formula  symmetry  method  remark  bulk modulus divided by modulus of rigidity  longitudinal elastic wave velocity (vl) [km/s]  shear sound velocity [km/s]  Debye-averaged speed of sound [km/s]  ΘD [K]  minimum lattice thermal conductivity κ_min [W/(m K)]
tetragonal Ti3Ag4  I4/mmm  r2SCAN  metallic, and in good metals electrons carry most of the heat  2.53  4.86  2.47  2.77  322  0.83